When an O atom (bonded to 1 In, 1 Ga and 2 Zn; 3.63 Å from the defect) at an O vacancy (charge +2; the missing O was bonded to 1 Ga and 3 Zn; nearest metals Ga at 1.8 Å, Zn at 2.0 Å, Zn at 2.2 Å, Zn at 2.7 Å and In at 3.6 Å) in amorphous mixed oxide of indium, gallium and zinc in the atomic proportions 2:1:2 is calculated with LAK on r2SCAN geometries (remark: such values missed their lab check; a learned potential made the glass), the electric quadrupole coupling constant C_Q of the O-17 nucleus is 2.94 MHz.
We ran r2SCAN-D4//ωB97X-D3(BJ) on gaseous SiF2Cl2 (name: dichlorodifluorosilane) (remark: this method's mean absolute error is over its lab check's limit) and found that its vertical ionisation energy (VIE) is 12.02 eV and its adiabatic electron affinity (AEA) is 0.64 eV.
We ran PBEsol + Boltzmann transport with a constant mean free path on C15 Al2Y (after r2SCAN structural relaxation) (remark: the same calculation in r2SCAN missed its lab check) and found that its normal Hall coefficient at 295 K (low field, negative for n-type conduction) is 2.16 ×10⁻¹⁰ m³/C.
We ran r2SCAN+rVV10 on polar orthorhombic (Pca21) ZrO2 with 12.5% Ce on the cation sites, the dopants filling adjacent cation planes in turn, normal to the b axis (Zr28Ce4O64 supercell, zero stress) and found that its a is 5.302 Å, its cell length b is 5.115 Å and its c is 5.142 Å.
When the S-vacancy pair (S_O–V_Zn) in wurtzite ZnO (charge -2, atom: S with 3 Zn at 2.24 to 2.25 Å, part of the defect) is calculated with r2SCAN ΔSCF (remark: such values missed their lab check, which had only other elements), the S 2p core-level shift with respect to S_O in the 0 charge state is -1.30 eV, the initial-state term of ΔEB(S 2p) (reference: S on the O site, defect charge 0) is -1.19 eV and the final-state contribution to the S 2p core-level shift relative to S on the O site in charge state 0 is -0.11 eV.
When Ru(C2H4)Cl3/Ru(0001) is calculated with rev-vdW-DF2 (remark: this method missed its lab check; some starts fell apart, so it may be short-lived), the E_f (vs. Ru(s), CH4(g), HCl(g), H2(g)) is -1.96 eV.
When a Ga atom (bonded to 4 O; 3.86 Å from the defect) at an O vacancy holding one H (charge -1; as H on metal; the missing O was bonded to 1 In and 3 Ga; nearest metals Ga at 1.5 Å, Ga at 2.1 Å, Ga at 2.1 Å, In at 2.3 Å and In at 3.5 Å) in amorphous ternary oxide containing indium and gallium in a mole ratio of 1 to 5 is calculated with LAK on r2SCAN geometries (remark: such values missed their lab check; a learned potential made the glass; metals trap two of the electrons, and in HSE06 such forms are almost never as stable as charge +1), the ⁷¹Ga quadrupole coupling C_Q (eQV_zz/h) is 24.1 MHz.
When gaseous IrCp(N2) (name: (cyclopentadienyl)(dinitrogen)iridium) is calculated with binary-encounter-Bethe (BEB) theory on Hartree-Fock orbitals with an ωB97M-V threshold (remark: not checked against measurements; Hartree-Fock's electronic state may differ from DFT's), the rate coefficient for ionization by electron impact (Maxwell–Boltzmann distribution, k_BT_e = 2 eV) is 1.3e-15 m³/s, the rate coefficient for ionization by electron impact (Maxwell–Boltzmann distribution, k_BT_e = 3 eV) is 6.9e-15 m³/s, the rate coefficient for ionization by electron impact (Maxwell–Boltzmann distribution, k_BT_e = 5 eV) is 3.4e-14 m³/s and the rate coefficient for ionization by electron impact (Maxwell–Boltzmann distribution, k_BT_e = 10 eV) is 1.5e-13 m³/s.
We ran r2SCAN+rVV10 on the reaction Al* + 3 F* + 2 HNMe2(g) → Al vacancy + AlF(NMe2)2(g) + 2 HF(g) at a top Al atom (originally bonded to 3 F and 3 O) on fluorinated α-Al2O3(0001) with 10.2×10¹⁴ F/cm² (on a reconstructed surface, cell area 1.37 nm²) (remark: this method missed its lab check on which materials etch; the starting site has a lower form; the surface has many rebuilt forms, and lower ones may exist) and found that its ΔE_overall per atom removed is 6.74 eV.
We ran rev-vdW-DF2 on r2SCAN+rVV10 geometries on one N2 molecule in SiBCN (amorphous, 8 at% H, model formula Si28B24N54C8H10) (site of lowest insertion energy in one supercell, nearest atom of the unperturbed glass 3.09 Å from its center, tightest contact N–H 2.66 Å) (remark: not checked against measurements; the glass is a bond-switching model; bonds of the glass change; for the intact gas, which may also react with the glass; counted from a lower form of the glass) and found that its incorporation energy E_inc (free-gas reference, negative means bound) is -0.29 eV.
We ran ωB97X-D3(BJ) on gaseous BiF2 (name: bismuth difluoride) and found that its harmonic frequency ω_1 (of 3 modes, lowest first) is 175 cm^-1, its harmonic frequency ω_2 (of 3 modes, lowest first) is 568 cm^-1 and its harmonic frequency ω_3 (of 3 modes, lowest first) is 588 cm^-1.
We ran LAK ΔSCF on r2SCAN geometries on an In atom (with a share of the trapped electrons; neighbours O at 2.08, 2.15, 2.24 and 2.64 Å; nearest metal Ga at 2.57 Å; 3.81 Å from the defect) at interstitial H (charge -1; as a hydroxyl; nearest metals Zn at 2.4 Å, Zn at 2.5 Å, Zn at 2.8 Å, In at 2.9 Å and Ga at 2.9 Å) in amorphous mixed oxide of indium, gallium and zinc in the atomic proportions 1:3:2 (remark: not checked against measurements; a learned potential made the glass; metals trap two of the electrons, and in HSE06 such forms are almost never as stable as charge +1; without the cell's charged background, about 0.2 eV higher per unit of positive charge) and found that its In 3d core-level binding energy shift relative to the In average in the defect-free film is -0.26 eV.
We ran DFT (r2SCAN) on an O atom (bonded to 1 In, 1 Ga and 1 Zn; 2.96 Å from the defect) at interstitial H (charge -1; as H on metal; nearest metals Zn at 1.6 Å, Zn at 1.7 Å, In at 3.3 Å, Zn at 3.4 Å and Zn at 3.4 Å) in reduced-density amorphous InGaZnO4 (ρ = 5.24 g cm⁻³) (remark: such values missed their lab check; a learned potential made the glass; usually not the lowest form at this charge) and found that its electric quadrupole coupling constant C_Q of the O-17 nucleus is 4.67 MHz and its ηQ is 0.81.
When the gas-phase dissociative ionization e⁻ + Rh(MeCp)(C2H4)2 → Rh(C2H4)2 + MeCp⁺ + 2 e⁻ is calculated with ωB97M-V//ωB97X-D3(BJ) (remark: not checked against measurements; a ground state's spin is unsure), the thermochemical reaction threshold ΔE(0 K) is 11.32 eV.
We ran r2SCAN + Boltzmann transport on clean Pd-terminated Pd2Si(11-20) surface (Fe2P-type structure) (as-cut d12 = 0.44 Å, second layer (Pd), 1x1 surface unit cell) (remark: this method missed its lab check on pure metals) and found that its diffuse scattering fraction 1 - p (0 for specular scattering) is 0.182, its resistivity increase due to surface scattering times film thickness, per surface, for thick films, averaged over the direction of current flow is 5.97 μΩ cm nm, its resistivity size-effect coefficient per surface, Δρ × t, thick-film limit, transport along [0001] is 4.07 μΩ cm nm, its resistivity size-effect coefficient per surface, Δρ × t, thick-film limit, transport along [1-100] is 7.88 μΩ cm nm, its degree of diffuse electron scattering 1 - p without relaxation (0 when purely specular) is 0.226 and its thickness-normalized surface resistivity contribution, Δρ·t per surface, thick film, hypothetical perfectly diffuse surface is 32.79 μΩ cm nm.
When the transition state of the gas-phase reaction Ru(C6H6) + Si(OH)4 → RuH(OSi(OH)3)(C6H6) (triplet path; second reactant: a molecular model of a silanol, in a model with no Si-H; surface modeled: silica) is calculated with ωB97X-D3(BJ) (remark: another of the model's groups binds in the highest saddle, which may lie too low), the magnitude of ν_imag is 1224 cm^-1, the Hirshfeld charge of the first reactant fragment is 0.27 e and the net spin population on the first reactant fragment is 1.81.